We ran DD-PBE0 on HSE06 geometries on N-site Sb (SbN) in hexagonal GaN (charge +2, spin 1, about C1 symmetry, nucleus: Ga with 3 N at 1.89 to 1.92 Å and 1 Sb at 2.47 Å, 2.47 Å from the atom with the most spin) (remark: the ground state is unsure) and found that its ⁶⁹Ga quadrupole coupling constant is 45.0 MHz and its atomic spin population (Voronoi partitioning) is 0.067 electrons.